First-principles data

With DFT-PBEsol, we obtain for Si8C7Ge (Pm) a lattice constant a of 5.533 Å, a lattice constant b of 3.134 Å, a lattice constant c of 10.50 Å, a density of 3.478 g/cm³, a mean distance to the nearest neighbour of 1.913 Å and a β of the conventional cell of 90.13 °.

With DFT-PBE, we obtain for ZrMoC2 (R-3m) (-1.2% uniaxial strain along [0001]) a lattice constant a of 3.198 Å, a lattice constant c of 15.48 Å, a density of 7.672 g/cm³, a mean distance to the nearest neighbour of 2.231 Å, a shortest distance from Zr to its first shell of neighbours of 2.298 Å and a longest distance from Zr to its first shell of neighbours of 2.298 Å.

Calculations on Ru7Co (Im-3m) with DFT-PBEsol (remark: doubtful) yield a lattice constant a of 5.977 Å, a density of 11.92 g/cm³ and a mean distance to the nearest neighbour of 2.588 Å.

As measured, Nb (Im-3m) has a = 3.3 Å (293 K, X-ray diffraction) and a density of 8.58 g/cm³ (bcc, 293 K, X-ray diffraction). With DFT-PBEsol, we obtain for body-centered cubic Nb a lattice constant a of 3.266 Å, a density of 8.853 g/cm³ and a mean distance to the nearest neighbour of 2.829 Å.

With DFT-PBEsol, we obtain for a free-standing 2D crystal of W3S4Se2 a lattice constant a of 3.188 Å, a lattice constant b of 16.55 Å, a mean distance to the nearest neighbour of 2.425 Å, a height between the outermost atoms of 3.304 Å, a shortest distance from W to its first shell of neighbours of 2.390 Å and a longest distance from W to its first shell of neighbours of 2.526 Å.

Calculations on SrZrFe4 (F-43m) (spins ferromagnetic) with DFT-PBE yield a lattice constant a of 7.287 Å, a density of 6.906 g/cm³ and a mean distance to the nearest neighbour of 2.714 Å.

With DFT-r2SCAN, we obtain for BaSr4 (R-3m) a lattice constant a of 4.355 Å, a lattice constant c of 53.34 Å, a density of 2.774 g/cm³ and a mean distance to the nearest neighbour of 4.311 Å.

As measured, SiC (P63mc) has a = 3.08, c = 15.1 Å (6H, 300 K) and a density of 3.2 g/cm³ (α (6H)). With DFT-PBE, we obtain for moissanite-6H (SiC) a lattice constant a of 3.094 Å, a lattice constant c of 15.18 Å, a density of 3.173 g/cm³ and a mean distance to the nearest neighbour of 1.895 Å.

Calculations on Li4MnVO6 (C2/c) with PBE+U yield a lattice constant a of 5.058 Å, a lattice constant b of 8.711 Å, a lattice constant c of 9.707 Å and a β of the conventional cell of 99.20 °.

With rVV10, we obtain for TiFeTe4 (P2/m) (-2% equibiaxial strain in (100)) a lattice constant a of 6.558 Å, a lattice constant b of 3.767 Å, a lattice constant c of 6.323 Å, a density of 6.529 g/cm³, a mean distance to the nearest neighbour of 2.675 Å and a shortest distance from Fe to its first shell of neighbours of 2.638 Å.

With DFT-PBE, we obtain for ordered Ge1.5Si1.5N4 (Cc) (-1.2% equibiaxial strain in (001)) a lattice constant a of 7.956 Å, a lattice constant b of 13.74 Å, a lattice constant c of 5.874 Å, a density of 4.285 g/cm³, a mean distance to the nearest neighbour of 1.764 Å and a shortest distance from N to its first shell of neighbours of 1.722 Å.

Calculations on WMoS2Se2 (Pm) (+1% equibiaxial strain in (001)) with PBE+D3(BJ) yield a lattice constant a of 5.617 Å, a lattice constant b of 3.246 Å, a lattice constant c of 12.44 Å, a density of 7.348 g/cm³, a mean distance to the nearest neighbour of 2.452 Å and a shortest distance from S to its first shell of neighbours of 2.409 Å.

Calculations on RuFe2Pd (P4/mmm) with DFT-PBE (remark: doubtful) yield a lattice constant a of 3.049 Å, a lattice constant c of 5.856 Å, a density of 9.736 g/cm³, a mean distance to the nearest neighbour of 2.592 Å, a shortest distance from Fe to its first shell of neighbours of 2.577 Å and a longest distance from Fe to its first shell of neighbours of 3.049 Å.

With rev-vdW-DF2, we obtain for Sn3PtSe8 (C2/m) (-0.5% equibiaxial strain in (001)) a lattice constant a of 11.71 Å, a lattice constant b of 7.631 Å, a lattice constant c of 6.666 Å, a density of 6.596 g/cm³, a mean distance to the nearest neighbour of 2.615 Å and a shortest distance from Pt to its first shell of neighbours of 2.535 Å.

With DFT-PBE, we obtain for NaZn3B (P6/mmm) (under an applied pressure of 6 GPa) a lattice constant a of 5.389 Å, a lattice constant c of 5.653 Å, a density of 5.370 g/cm³, a mean distance to the nearest neighbour of 2.324 Å and a mean distance from the Na site to its first shell of neighbours of 3.031 Å.

With DFT-PBEsol, we obtain for TiTa3NbC5 (R3m) (-3% uniaxial strain along [0001]) a lattice constant a of 3.151 Å, a lattice constant c of 37.08 Å, a density of 11.62 g/cm³, a mean distance to the nearest neighbour of 2.192 Å, a shortest distance from Nb to its first shell of neighbours of 2.211 Å and a longest distance from Nb to its first shell of neighbours of 2.220 Å.

Calculations on Ta3CN2 (Amm2) (+1% equibiaxial strain in (010)) with DFT-PBEsol yield a lattice constant a of 2.940 Å, a lattice constant b of 9.092 Å, a lattice constant c of 5.223 Å, a density of 13.86 g/cm³, a mean distance to the nearest neighbour of 2.093 Å and a shortest distance from N to its first shell of neighbours of 2.036 Å.

With DFT-PBEsol, we obtain for MnFeCo3Ni3 (R-3m) (-1.5% biaxial strain in the (0001) plane) a lattice constant a of 4.853 Å, a lattice constant c of 12.27 Å, a density of 9.235 g/cm³, a mean distance to the nearest neighbour of 2.426 Å, a shortest distance from Co to its first shell of neighbours of 2.426 Å and a longest distance from Co to its first shell of neighbours of 2.478 Å.

With DFT-PBE, we obtain for ZnSiAsSb (R3m) (-0.5% biaxial strain in the (0001) plane) a lattice constant a of 4.151 Å, a lattice constant c of 20.48 Å, a density of 4.730 g/cm³, a mean distance to the nearest neighbour of 2.525 Å, a shortest distance from As to its first shell of neighbours of 2.496 Å and a longest distance from As to its first shell of neighbours of 2.552 Å.

With DFT-r2SCAN, we obtain for InAl2As3 (P3m1) (-2% equibiaxial strain in (0001)) a lattice constant a of 4.030 Å, a lattice constant c of 10.20 Å, a density of 4.555 g/cm³, a mean distance to the nearest neighbour of 2.468 Å, a shortest distance from In to its first shell of neighbours of 2.557 Å and a longest distance from In to its first shell of neighbours of 2.631 Å.

With PBE+D3(BJ), we obtain for CuSbCl2I2 (P3m1) (under an applied pressure of 2 GPa) a lattice constant a of 4.052 Å, a lattice constant c of 11.01 Å, a density of 5.409 g/cm³, a mean distance to the nearest neighbour of 2.773 Å, a shortest distance from Cu to its first shell of neighbours of 2.693 Å and a longest distance from Cu to its first shell of neighbours of 2.717 Å.

Calculations on ScB2N3 (Cm) (+0.5% biaxial strain in the (001) plane) with DFT-PBE yield a lattice constant a of 10.87 Å, a lattice constant b of 2.702 Å, a lattice constant c of 7.464 Å, a density of 3.386 g/cm³, a mean distance to the nearest neighbour of 1.588 Å and a shortest distance from Sc to its first shell of neighbours of 1.991 Å.

With PBE+D3(BJ), we obtain for AlB3N4 (Imm2) (under an applied pressure of 1 GPa) a lattice constant a of 2.637 Å, a lattice constant b of 12.34 Å, a lattice constant c of 4.704 Å, a density of 2.504 g/cm³, a mean distance to the nearest neighbour of 1.499 Å and a shortest distance from Al to its first shell of neighbours of 1.660 Å.

When unstrained HfO2 (phase not stated) is measured, the density is 10.108 g/cm³ (X-ray diffraction). With DFT-PBEsol, we obtain for HfO2 (P4_2/nmc) (-3.6% equibiaxial strain in (001)) a lattice constant a of 3.424 Å, a lattice constant c of 5.230 Å, a density of 11.40 g/cm³, a mean distance to the nearest neighbour of 2.020 Å, a shortest distance from O to its first shell of neighbours of 2.020 Å and a longest distance from O to its first shell of neighbours of 2.020 Å.